First-principles data

crystal, symmetry, system, theory, remark, result
single Mn atom adsorbed on Ru(0001) at a biaxial strain of −3%, -, -, PBEsol, not checked against measurements, hopping diffusion barrier in the easiest direction 0.163 eV
wurtzite AlN with B on 12.5% of the cation sites and Gd on 12.5% of the cation sites, -, "stress-free, one quasi-random Al36B6Gd6N48 cell, uniform polarization reversal through the layered hexagonal structure", LDA, not checked against measurements, "switching barrier 256.4 meV per formula unit; energy of the reversed state relative to the start, with the dopants left in place -16.3 meV per formula unit"
pentatitanium trisilicide, P6_3/mcm, "vacancy-mediated vanadium diffusion, substitutional on the Ti site, paired with V_Ti", PBEsol on r2SCAN geometries, the same calculation in r2SCAN missed its lab check, activation energy of diffusion at a fixed vacancy concentration 3.06 eV
the reaction 3 WOF4(g) + 3/2 CH3CH(CH3)OH(g) → W(s) + 2 WF6(g) + 9/2 CO(g) + 6 H2(g), -, -, RPBE//rev-vdW-DF2, "this method missed its lab check, putting depositions too far uphill", electronic reaction energy 9.61 eV; reaction free energy with each gas at 1 bar (200 °C) 3.27 eV; reaction free energy with each gas at 1 bar (300 °C) 2.24 eV; reaction free energy with each gas at 1 bar (400 °C) 1.20 eV
iridium, Fm-3m, "brittle cleavage on a (111) plane containing an interstitial hydrogen layer, hydrogen sheet concentration 7.82/nm², equivalent to 1 in every 2 primitive planar cells, neutral supercell, split at an interlayer distance of 2.22 Å", PBEsol on rescaled r2SCAN geometries, not checked against measurements, relaxed work of separation (both faces together) 3.54 J/m²
the reaction SiI3OCH(CH3)2* → SiI2OCH(CH3)2* + I* on Si/Ti-terminated C54-TiSi2(131) (axes a < b < c), -, -, harmonic transition-state theory on r2SCAN+rVV10//rev-vdW-DF2, the same calculation in rev-vdW-DF2 missed its lab check on barriers; it probably has a faster way to split, "log10 of the backward rate constant in s⁻¹ (300 °C, per site at unit coverages) 0.7; log10 of the reaction probability per collision from the gas (300 °C) 0.0"
amorphous In-Ga-O with In:Ga = 1:1, -, "In atom (bonded to 6 O; 2.87 Å from the defect) at interstitial H (charge +1; as a hydroxyl; nearest metals Ga at 2.3 Å, Ga at 2.4 Å, Ga at 2.7 Å, Ga at 2.8 Å and In at 2.9 Å)", LAK on r2SCAN geometries, "such values missed their lab check, which had only other elements; a learned potential made the glass", quadrupole coupling C_Q of ¹¹⁵In 154 MHz
tantalum, Im-3m, "W randomly substituted for Ta, N_defects/N_sites = 12.0/100", LDA on PBEsol geometries, -, density of states at the Fermi level 1.1 states/(eV atom)
am-HfO2 with a surface OH concentration of 6.7 per nm², -, "N atom (in C4H12HfN2; bonded to 2 C and Hf, and to Hf of the surface) of the adsorbed product of the step O-H* + O-Hf(NMe2)3* → (O)2Hf(NMe2)2* + HNMe2 (earlier: Hf(NMe2)4 binds at O-H and loses NMe2 as HNMe2), adsorption density 0.84 nm⁻²", HSE06 ΔSCF on r2SCAN+rVV10 geometries, "not checked against measurements; one small patch, and a learned potential made the glass; the product may have lower forms", core-level N 1s binding-energy shift (relative to N bonded to 2 C and Hf in gaseous Hf(NMe2)4) -0.66 eV
amorphous InGaZnO4 (cooled at 3 K/ps), -, "O atom (neighbours Zn at 1.96 Å (which has 5 O), Zn at 2.01 Å (4 O), Zn at 2.09 Å (4 O), In at 2.13 Å (5 O)), defect-free, quenched sample 7, 1 eV broadening, energy scale calibrated to ZnO's measured peak", r2SCAN with a full core hole, such values missed their lab check; a learned potential made the glass, onset of the O K-edge absorption (where the cross-section reaches 0.25 Mb) 532.09 eV; centroid of the O K-edge absorption (over 528 to 548 eV) 538.37 eV; peak energy of the O K-edge absorption (1st of 4 peaks) 534.4 eV; peak energy of the O K-edge absorption (2nd of 4 peaks) 537.7 eV; peak energy of the O K-edge absorption (3rd of 4 peaks) 540.3 eV; peak energy of the O K-edge absorption (4th of 4 peaks) 545.7 eV
amorphous SiO2 with 1.4 free OH per nm², -, "etch step (*O)SiF3 + HF(g) → *OH + SiF4(g) (HF breaking the last Si-O back bond, with a neighbouring group of the surface as the proton's relay; once the site has reacted with 2 HF), at the Si that starts bonded to F at 1.56, F at 1.57, F at 1.58 and O at 1.59 Å, whose 1.59 Å bond breaks, 1.45 nm² cell", r2SCAN+rVV10, "one patch of a glass that a learned potential made; one site of one small amorphous model; the surface is metastable, as it has a lower form", "change in the cell's outward dipole (after the step, with any gaseous product gone, from the surface before the step) 0.41 e Å"
amorphous In-Zn-O with In:Zn = 1:5, -, "O atom (bonded to 4 Zn at 1.93 to 2.28 Å), pristine structure from quench run 4", r2SCAN, such values missed their lab check; a learned potential made the glass, quadrupole coupling C_Q of ¹⁷O 0.92 MHz; field-gradient asymmetry η 0.75
surface reaction MoF6* + SiCl3* → MoF5* + SiCl3F* on the mixed Mo/Si-terminated (110) surface of tetragonal MoSi2, -, -, rev-vdW-DF2, this method puts whole depositions too far uphill, reaction energy (each species adsorbed separately) -2.19 eV
amorphous Ga-Zn-O with Ga:Zn = 1:5, -, "Zn atom (bonded to 4 O; 3.41 Å from the defect) at interstitial H (charge +1; as a hydroxyl; nearest metals Zn at 2.5 Å, Ga at 2.5 Å, Zn at 2.5 Å, Zn at 2.6 Å and Zn at 2.7 Å)", HSE06 on r2SCAN geometries, such values missed their lab check; a learned potential made the glass, quadrupole coupling C_Q of ⁶⁷Zn 49.8 MHz
gaseous W(CO)2(NO), -, name: dicarbonyl(nitrosyl)tungsten, binary-encounter-Bethe (BEB) theory on G0W0 levels//ωB97X-D3(BJ), not checked against measurements, total electron-impact ionization cross section at 8 eV 0.121 Å²; total electron-impact ionization cross section at 10 eV 1.02 Å²; total electron-impact ionization cross section at 12 eV 2.11 Å²; total electron-impact ionization cross section at 15 eV 3.49 Å²; total electron-impact ionization cross section at 20 eV 6.64 Å²; total electron-impact ionization cross section at 30 eV 11.2 Å²
O interstitial near the amorphous HfO2/amorphous InGaZnO4 interface, -, "0.7 Å into the amorphous InGaZnO4 from interface 2, bonded to 1 Hf + 1 In + 1 O at charge +1, bonded to 2 Hf + 1 In at charge -2, Fermi level at the VBM of amorphous InGaZnO4, against O2 molecules", r2SCAN, one site in one model; the defect moves or rebonds away from this site; not checked against measurements, formation energy (charge -2) 3.29 eV